Calculated properties

With r2SCAN+DMFT at 600 K with a fixed double counting, paramagnetic, we obtain for Fe$_{3}$Ge (space group I4/mmm) (double counting: fixed, kelvin: 600) a largest dynamically screened local magnetic moment along a single axis in the paramagnetic phase (DMFT) of 1.99 Bohr magnetons and a largest DMFT instantaneous on-site magnetic moment (z component) of 2.41 Bohr magnetons.
Calculations on Fe3O4 (space group Imma) (double counting: following, bands: pbesol, kelvin: 600) with PBEsol+DMFT at 600 K, paramagnetic yield a largest dynamically screened local magnetic moment along a single axis in the paramagnetic phase (DMFT) of 4.80 Bohr magnetons.
Calculations on Co4Pd12S7 (space group I-43m) (double counting: fixed, bands: pbesol, kelvin: 600) with PBEsol+DMFT at 600 K with a fixed double counting, paramagnetic yield a largest dynamically screened local magnetic moment along a single axis in the paramagnetic phase (DMFT) of 1.66 Bohr magnetons and a largest DMFT instantaneous on-site magnetic moment (z component) of 1.88 Bohr magnetons.
Calculations on CuSiO$_{3}$ (space group Pmma) (double counting: following, bands: pbesol, kelvin: 600) with PBEsol+DMFT at 600 K, paramagnetic yield a largest dynamically screened local magnetic moment along a single axis in the paramagnetic phase (DMFT) of 0.90 Bohr magnetons and a largest DMFT instantaneous on-site magnetic moment (z component) of 0.94 Bohr magnetons.